TiSbSe4, neutral Se vacancy (next to 1 Sb and 2 Ti) in a sheet, 36-atom cell by hybrid DFT (HSE06) => electronic density of states near the Fermi level (within about 0.4 eV) 0.236 states/eV per atom
Zr₂Pt₂TeS₂Se₅ (Pm, No. 6) by rev-vdW-DF2 => electronic density of states near the Fermi level (within about 0.4 eV) 0.188 states/eV per atom, enthalpy of mixing ΔH_mix from the Pm end members Zr₂Pt₂S₃Se₅ and Zr₂Pt₂Te₃Se₅ 60.88 meV atom⁻¹
NiCu4Al2 (R3m), Pd substituting for Cu (site 1 of 4), 6.25% Pd by DFT-PBEsol => electronic density of states near the Fermi level (within about 0.4 eV) 0.428 states/eV per atom
Nb3N (Pnma), Ti substituting for Nb (14-fold site), 1 in 24 by HSEsol => electronic density of states near the Fermi level (within about 0.4 eV) 0.373 states/eV per atom
Ta₄WTe₁₀ (Cm, No. 8) by rVV10 => electronic density of states near the Fermi level (within about 0.4 eV) 0.632 states/eV per atom
SrMg4Ge3 (P4/mmm) by DFT (r2SCAN) => electronic density of states near the Fermi level (within about 0.4 eV) 0.138 states/eV per atom
SrAuSi (P63/mmc), neutral Si-on-Au antisite, 24-atom cell by MS1 (remark: doubtful) => electronic density of states near the Fermi level (within about 0.4 eV) 0.353 states/eV per atom
Au2Ga2Sb (P63/mmc), neutral Sb vacancy, 30-atom cell by DFT (LDA) => electronic density of states near the Fermi level (within about 0.4 eV) 0.359 states/eV per atom